When ordered SnSi₁.₅Ge₀.₅C₂ (space group Imm2) is calculated with SevenNet-0 (machine-learned potential) (remark: doubtful: the cell is unstable against strain in DFT), the VRH shear modulus G is 53.66 GPa, the Young's modulus (Voigt–Reuss–Hill average) is 142.1 GPa, the Hill-averaged Poisson ratio is 0.324, the longitudinal sound velocity vl (polycrystalline) is 6.345 km s⁻¹, the polycrystalline shear wave velocity is 3.237 km s⁻¹ and the θD from the mean sound velocity is 444.4 K.
When P₂S₃ (space group P2₁/c) is calculated with PET-OMat-S+D3(BJ) (machine-learned potential), the formation energy per atom is -0.2 eV atom⁻¹. As measured, P2S3 (phase not stated) has a formation enthalpy of -19.2 kcal/mol (relative to white phosphorus).
We ran r2SCAN meta-GGA on ordered Rb₀.₅K₀.₅CdAs (space group P3̄m1) and found that its volume is 31 A^3/atom.
We ran DFT (PBEsol) on ScTaCo₂Bi₂ (space group Pmn2₁) and found that its frequency of the lowest Γ-point optical mode (negative values denote imaginary frequencies) is 72.44 cm^-1.